DFT results

With r2SCAN+U, we obtain for Cr(OH)Cl2 (C2/c) a ΔE<sub>f</sub> of -1.5 eV per atom.